Crystal; Symmetry; System; Functional; D(E) averaged from about 0.2 eV below to about 0.2 eV above EF [states/eV per atom]
NiCuSb2; P-3m1, trigonal; (10-10) surface, t_film = 3.5 Å; LDA; 0.507